{"compound": "Ni₃YSi₂", "space_group": "C2/m", "system": "(100)-oriented surface", "method": "r2SCAN", "surface energy [J/m2]": 1.79}
{"compound": "In₂AgI₃", "space_group": "Pnma", "system": "(102)-oriented surface", "method": "r2SCAN", "surface energy [J/m2]": 0.11}
{"compound": "LaSeS", "space_group": "P21/c", "system": "(10-2) surface", "method": "r2SCAN", "surface energy [J/m2]": 0.59}
{"compound": "CsTaN2", "space_group": "I-42d", "system": "(100) surface", "method": "r2SCAN", "surface energy [J/m2]": 1.56}
{"compound": "SnK₂Te₃", "space_group": "Cmce", "system": "(010)-oriented surface", "method": "r2SCAN+rVV10", "surface energy [J/m2]": 0.30}
{"compound": "CaLi₄P₂", "space_group": "R3̄m", "system": "(101̄1)-oriented surface", "method": "r2SCAN", "surface energy [J/m2]": 0.65}
{"compound": "Cu₂SrO₂", "space_group": "I4₁/amd", "system": "(100)-oriented surface", "method": "r2SCAN", "surface energy [J/m2]": 0.74}
{"compound": "Sc4As3", "space_group": "I-43d", "system": "(100) surface", "method": "r2SCAN", "surface energy [J/m2]": 1.09}
{"compound": "SnMn₃N antiperovskite", "system": "(111)-oriented surface", "method": "r2SCAN", "surface energy [J/m2]": 1.09}
{"compound": "W₅N₆", "space_group": "P6₃/mcm", "system": "(112̄1)-oriented surface", "method": "r2SCAN", "surface energy [J/m2]": 2.77}
{"compound": "L10 AgSbTe₂", "system": "(210)-oriented surface", "method": "RPBE", "remark": "perhaps lowered by a distortion", "surface energy [J/m2]": 0.04}
{"compound": "HfTa2Si6", "space_group": "C222", "system": "(011) surface", "method": "r2SCAN", "surface energy [J/m2]": 2.22}